When the reaction of MoHCl3 with H2 to form MoH2Cl2 and HCl in the gas phase is calculated with ωB97X-D3(BJ), the ΔS_rxn at 298 K and 1 bar is 30.7 J/(mol K) and the ΣZPE(products) − ΣZPE(reactants) is 3.5 kJ/mol.

We ran ωB97X-D3(BJ) on the gas-phase protolysis Pt(CH3)CpF2 + HF → PtCpF3 + CH4 and found that its ΔS_rxn at 298 K and 1 bar is -3.8 J/(mol K) and its ΣZPE(products) − ΣZPE(reactants) is 1.9 kJ/mol.

When the gas-phase insertion Pt(CH3)3Cp + SiF2 → Pt(SiF2CH3)(CH3)2Cp is calculated with ωB97X-D3(BJ), the ΔS_rxn at 298 K and 1 bar is -185.2 J/(mol K) and the ΣZPE(products) − ΣZPE(reactants) is 8.2 kJ/mol.

We ran ωB97X-D3(BJ) on the homogeneous gas reaction in which CuI and TiCl4 swap ligands to yield CuCl and TiCl3I and found that its ΔS_rxn at 298 K and 1 bar is 10.3 J/(mol K) and its ΣZPE(products) − ΣZPE(reactants) is -0.8 kJ/mol.

We ran ωB97X-D3(BJ) on the homogeneous gas reaction in which RuOF4 and SiH2Cl2 swap ligands to yield RuH(O)F3 and SiHCl2F (remark: a species has a lower, rearranged form) and found that its ΔS_rxn at 298 K and 1 bar is 20.1 J/(mol K) and its ΣZPE(products) − ΣZPE(reactants) is 1.1 kJ/mol.

We ran ωB97X-D3(BJ) on the gas-phase abstraction Pt(CH3)2(cod) + NH2 → Pt(CH2)(CH3)(cod) + NH3 (cod: 1,5-cyclooctadiene) and found that its ΔS_rxn at 298 K and 1 bar is 5.3 J/(mol K) and its ΣZPE(products) − ΣZPE(reactants) is 5.6 kJ/mol.

We ran ωB97X-D3(BJ) on the gas-phase protolysis MoO2(acac)2 + HCOOH → MoO2(HCOO)(acac) + Hacac (Hacac: acetylacetone (enol), acac: acetylacetonate) and found that its ΔS_rxn at 298 K and 1 bar is 27.4 J/(mol K) and its ΣZPE(products) − ΣZPE(reactants) is 0.5 kJ/mol.

When the reaction of Al(CH3)2Cl with CH3CH2OH to form Al(CH3CH2O)(CH3)Cl and CH4 in the gas phase is calculated with ωB97X-D3(BJ), the ΔS_rxn at 298 K and 1 bar is -30.0 J/(mol K) and the ΣZPE(products) − ΣZPE(reactants) is 1.2 kJ/mol.

When the protolysis of CpRh(C2H4)2 by HBr in the gas phase, giving Rh(C2H4)2Br and cyclopentadiene is calculated with ωB97X-D3(BJ), the ΔS_rxn at 298 K and 1 bar is 32.9 J/(mol K) and the ΣZPE(products) − ΣZPE(reactants) is 7.3 kJ/mol.

We ran ωB97X-D3(BJ) on the gas-phase ligand exchange GaF3 + SiH2I2 → GaF2I + SiH2FI and found that its ΔS_rxn at 298 K and 1 bar is 14.9 J/(mol K) and its ΣZPE(products) − ΣZPE(reactants) is 1.6 kJ/mol.

When the homogeneous gas reaction in which Ti(CH3)Cl3 and AlI3 swap ligands to yield TiCl3I and Al(CH3)I2 is calculated with ωB97X-D3(BJ), the ΔS_rxn at 298 K and 1 bar is 19.1 J/(mol K) and the ΣZPE(products) − ΣZPE(reactants) is 1.6 kJ/mol.

We ran ωB97X-D3(BJ) on the gas-phase reaction (cod)Rh(acac) + SiHCl3 → (cod)Rh(SiCl3) + acacH (Hacac: acetylacetone (enol), acac: acetylacetonate, cod: 1,5-cyclooctadiene) (remark: an atom bridges the metal and another atom in the product) and found that its ΔS_rxn at 298 K and 1 bar is 35.9 J/(mol K) and its ΣZPE(products) − ΣZPE(reactants) is 2.0 kJ/mol.

When the homogeneous gas reaction in which Ti(CH3)3I and Al(CH3)3 swap ligands to yield Ti(CH3)4 and Al(CH3)2I is calculated with ωB97X-D3(BJ), the ΔS_rxn at 298 K and 1 bar is 1.8 J/(mol K) and the ΣZPE(products) − ΣZPE(reactants) is -2.5 kJ/mol.

When the gas-phase reaction of Al(CH3CH(CH3)O)(CH3)2 with CH3SH to form Al(CH3S)(CH3)2 and CH3CH(CH3)OH is calculated with ωB97X-D3(BJ), the ΔS_rxn at 298 K and 1 bar is 1.8 J/(mol K) and the ΣZPE(products) − ΣZPE(reactants) is 7.2 kJ/mol.

We ran PBE0-D3(BJ) on the gas-phase reaction Ga(iPr-amd) + H2O → Ga(OH) + HiPr-amd (iPr-amd: N,N'-diisopropylacetamidinato) (remark: not checked against measurements) and found that its entropy of reaction at 298 K and 1 bar is 19 J/(mol K).

We ran ωB97X-D3(BJ) on the gas-phase ligand exchange PtHCl(CO)2 + AlH3 → PtH2(CO)2 + AlH2Cl and found that its ΔS_rxn at 298 K and 1 bar is 10.9 J/(mol K) and its ΣZPE(products) − ΣZPE(reactants) is 4.4 kJ/mol.

When the reaction of ZrH2F2 with H2 to form ZrH3F and HF in the gas phase is calculated with ωB97X-D3(BJ), the ΔS_rxn at 298 K and 1 bar is 16.7 J/(mol K) and the ΣZPE(products) − ΣZPE(reactants) is 6.9 kJ/mol.

We ran ωB97X-D3(BJ) on the gas-phase ligand exchange Cu(Me-amd) + BH3 → CuH + BH2N(C(CH3)(NCH3))(CH3) (Me-amd: N,N'-dimethylacetamidinate) and found that its ΔS_rxn at 298 K and 1 bar is -11.7 J/(mol K).

When the homogeneous gas reaction in which SiH2I2 and Ga(CH3)3 swap ligands to yield SiHI2CH3 and GaH(CH3)2 is calculated with ωB97X-D3(BJ), the ΔS_rxn at 298 K and 1 bar is 2.5 J/(mol K) and the ΣZPE(products) − ΣZPE(reactants) is 0.0 kJ/mol.

When the homogeneous gas reaction in which CuCl and Ga(CH3)3 swap ligands to yield Cu(CH3) and Ga(CH3)2Cl is calculated with ωB97X-D3(BJ), the ΔS_rxn at 298 K and 1 bar is 1.8 J/(mol K) and the ΣZPE(products) − ΣZPE(reactants) is 0.7 kJ/mol.

We ran ωB97X-D3(BJ) on the gas-phase silylation ScCp2Cl + SiH4 → Sc(SiH3)CpCl + CpH and found that its ΔS_rxn at 298 K and 1 bar is 47.7 J/(mol K) and its ΣZPE(products) − ΣZPE(reactants) is 1.4 kJ/mol.

We ran ωB97X-D3(BJ) on the gas-phase oxygen transfer RuCl2(CO)2 + N2O → RuOCl2(CO)2 + N2 (remark: spin-contaminated; a ground state's spin is unsure) and found that its ΔS_rxn at 298 K and 1 bar is 2.4 J/(mol K) and its ΣZPE(products) − ΣZPE(reactants) is -9.4 kJ/mol.

We ran ωB97X-D3(BJ) on the reaction of WF5I with HI to form WF4I2 and HF in the gas phase and found that its ΔS_rxn at 298 K and 1 bar is -12.4 J/(mol K) and its ΣZPE(products) − ΣZPE(reactants) is 5.4 kJ/mol.

When Ru(tmm)(CO)2 + GeH4 → RuH(GeH3)(tmm)(CO)2 (oxidative addition, gas phase) (tmm: trimethylenemethane) is calculated with ωB97X-D3(BJ) (remark: a species has a lower, rearranged form; the bond is only partly broken in the product), the ΔS_rxn at 298 K and 1 bar is -144.6 J/(mol K) and the ΣZPE(products) − ΣZPE(reactants) is 8.3 kJ/mol.

When the reaction of Al(CH3)F2 with HF to form AlF3 and CH4 in the gas phase is calculated with ωB97X-D3(BJ), the ΔS_rxn at 298 K and 1 bar is -19.3 J/(mol K) and the ΣZPE(products) − ΣZPE(reactants) is 6.0 kJ/mol.

When the gas-phase protolysis GeH4 + HBr → GeH3Br + H2 is calculated with ωB97X-D3(BJ), the ΔS_rxn at 298 K and 1 bar is -10.1 J/(mol K) and the ΣZPE(products) − ΣZPE(reactants) is -4.2 kJ/mol.

We ran ωB97X-D3(BJ) on the gas-phase protolysis Al(C2H5)(CH3O)2 + CH3OH → Al(CH3O)3 + C2H6 and found that its ΔS_rxn at 298 K and 1 bar is -21.5 J/(mol K) and its ΣZPE(products) − ΣZPE(reactants) is 2.4 kJ/mol.

When the gas-phase reaction LaCp2Ph → LaCp2 + Ph is calculated with PBE0-D3(BJ) (remark: not checked against measurements), the entropy of reaction at 298 K and 1 bar is 183 J/(mol K).

When the Ta((CH3)3CN)(N(CH3)2)3 + Si2H6 gas-phase silylation to Ta((CH3)3CN)(N(CH3)2)2(SiH3) + SiH3N(CH3)2 is calculated with ωB97X-D3(BJ), the ΔS_rxn at 298 K and 1 bar is 36.8 J/(mol K).

We ran ωB97X-D3(BJ) on the homogeneous gas reaction in which NbH2F3 and AlH3 swap ligands to yield NbH3F2 and AlH2F and found that its ΔS_rxn at 298 K and 1 bar is 13.2 J/(mol K) and its ΣZPE(products) − ΣZPE(reactants) is 2.5 kJ/mol.

When the gas-phase ligand exchange RhCl3 + Si(CH3)3(N(CH3)2) → Rh(N(CH3)2)Cl2 + SiCl(CH3)3 is calculated with ωB97X-D3(BJ) (remark: a ground state's spin is unsure), the ΔS_rxn at 298 K and 1 bar is 14.1 J/(mol K) and the ΣZPE(products) − ΣZPE(reactants) is -2.0 kJ/mol.

When the gas-phase reaction Co(acac)2 + HI → Co(acac)I + acacH (Hacac: acetylacetone (enol), acac: acetylacetonate) is calculated with ωB97X-D3(BJ), the ΔS_rxn at 298 K and 1 bar is 46.9 J/(mol K) and the ΣZPE(products) − ΣZPE(reactants) is 14.3 kJ/mol.